DFT results

GGA-PBEsol predicts that the (110) surface of FeIrCo4 in Pmmm (8.2 Å film) (remark: not the ground state) has an electron work function of 5.26 eV.
optB88-vdW predicts that a thin (10-10)-oriented layer of CuMg5 (~9 Å thick ({11-20} of the parent hexagonal lattice)) has an electron work function of 2.93 eV.
r2SCAN+SOC predicts that the tetragonal Cu2Pd3V(101) surface in P4/mmm (d_slab = 13.2 Å) has an electron work function of 4.50 eV.
vdW-DF3-opt1 gives the tetragonal Al4NiLa2Ge2(101) surface in I4/mmm (d_slab = 16.6 Å) an electron work function of 3.66 eV.